Calculated properties

We ran r²SCAN+rVV10 on the (011) surface of the antipolar Pbca polymorph of Hf0.5Zr0.5O2 (a as the long axis, water chemical potential -1.5 eV referenced to the free H2O molecule's energy at 0 K, most stable termination found) (remark: not checked against measurements) and found that its water areal density is 4.1 H2O per nm².
We ran r²SCAN+rVV10 on the (100) surface of rutile (P42/mnm) GeO2 (with H2O at Δμ = -1.0 eV (relative to the free molecule, 0 K), most stable termination located) (remark: not checked against measurements) and found that its water areal density is 5.9 H2O per nm².